DFT results

DFT-PBE gives tetragonal TaYO4 (#109) (keeping the ScTaO4 lattice) a reciprocal of the direction-averaged inverse hole effective mass of 2.365 m_0.
DFT-PBEsol gives tetragonal Ti2LaLiO6 (#121) (remark: doubtful) a reciprocal of the direction-averaged inverse hole effective mass of 2.282 m_0.